DFT results

With r2SCAN, we obtain for Ga<sub>2</sub>Au<sub>4</sub>CuCa [R-3m] an ε<sub>2</sub>^inter(3 eV) of 7.6 and an ε<sub>2</sub>^inter(5 eV) of 5.3.